Simulation summary

compound	system	theory	remark	solute-induced increase in specific grain boundary resistance [fΩ m²]	resistance-area product [fΩ m²]	mean electron reflection probability [%]	Landauer–Büttiker conductance per unit area [×10¹⁵ S/m²]
Mg solute at the Σ5(001) twist GB in bcc Mo	substituting for Mo, 1.01 solute atoms per nm²	PBEsol + Landauer transport	the same calculation in r2SCAN missed its lab check on pure metals' clean boundaries; may not be converged	-0.020	1.05	57.3	0.5439
interstitial O atom at the (210) boundary of a Σ5 [001] symmetric tilt bicrystal of CsCl-type NiAl	2.73 solute atoms per nm²	r²SCAN + Landauer transport	this method missed its lab check on pure metals' clean boundaries; may not be converged	0.128	0.945	49.0	0.5186